Computed values

HISS predicts that interstitial O atom in the vicinity of the a-HfO₂/a-InGa₃Zn₂O₈ interface (0.2 Å inside amorphous InGa₃Zn₂O₈ from interface 1, 1×Hf + 1×O + 1×Zn bonding in charge state 0, 1×Hf + 1×In + 1×Zn in charge state -2) (remark: one site in one model; a metastable level in HSE06; not converged with the cell's size; the same calculation in HSE06 missed its lab check) has a transition level above valence band of amorphous InGa3Zn2O8 (0/-1) of 2.56 eV.